Calculated properties

Compound; Space group; Case; Theory; Remark; E_f [eV]
Ta3WS7Se; Cm; neutral N interstitial, 36-atom cell, from the pure elements; DFT-LDA; doubtful: it includes the strain energy of another functional's geometry; 0.63
ordered Zr0.5Ti0.5I2; -; point defect V_I^{0} (site 2 of 4) in a sheet, 36-atom cell, from the pure elements; DFT (PBEsol); -; 3.27